Q: What does r²SCAN give for Cu10InSn (C2/m) ((010) plane strained biaxially by -2.4%, remaining dimensions unchanged)?
A: The minimum optical phonon frequency ω_min at the Γ point (imaginary modes negative) is 48.15 cm-1.

Task: estimate the GGA-PBEsol result for ordered Cd0.125Hg0.125Zn0.75Se (P3m1).
Answer: minimum optical phonon frequency ω_min at the Γ point (imaginary modes negative) 16.69 cm-1 and phonon thermal conductivity perpendicular to the c-axis at room temperature 3.096 W/m-K